First-principles data

compound; case; method; remark; hydrogen-bond length from H to its acceptor (accepted from O) [Å]; height above the adsorbate-free surface's top heavy atom [Å]
MgO(111) after surface hydroxylation, with 13.1 OH/nm² in bridging positions; "Cl atom (in Cl3Ti; bonded to Ti; accepting an H bond from O; Cl-Ti 2.29 Å; one of 2 alike) of the adsorbed product of the step O-H* + TiCl4 → O-TiCl3* + HCl, coverage = 1.09/nm2"; r2SCAN+rVV10; the product may have lower forms; 2.21; 2.7